DFT results

* Co2STe (space group P-4m2): PET-OMat-S (machine-learned potential) formation energy per atom -0.19 eV per atom